With r2SCAN+rVV10, we obtain for chlorine atom adsorbed on an amorphous HfO$_2$ film surface with 6.7 × 10¹⁴ OH/cm² (at an adsorbate coverage of 0.84 per square nanometre) (remark: one small patch, and a learned potential made the glass) a shortest interfacial Cl-Hf bond, adsorbate Cl to substrate Hf of 2.54 Å.